DFT results

We ran DFT (r2SCAN) on Zr2HfO6 (Immm, #71) and found that its formation enthalpy is -3.70 eV per atom.